According to HSE, Sr on C's site in 3C-SiC (F-43m) has a minimum Sr–Si interatomic distance in charge state +1 of 2.50 angstrom and a Sr off-site displacement, q = +1 of 0.86 angstrom.